First-principles data

Within r²SCAN+rVV10, the reaction O-[C3H9Si]* + MoCl5 → O-MoCl4* + [C3H9Si]Cl at a full inhibitor layer of (dimethylamino)trimethylsilane (bound by SiMe3(NMe2) + H* → SiC3H9* + C2H7N; 2.5 per nm²), less one molecule per cell, on α-cristobalite SiO2(101) with 4.9 single silanols per nm² (1.63 nm² cell) (remark: not checked against measurements; an unconfirmed saddle) is found to have a transition-state energy (relative to the separated reactants) of 1.89 eV and an activation barrier (from the adsorbed state) of 2.66 eV.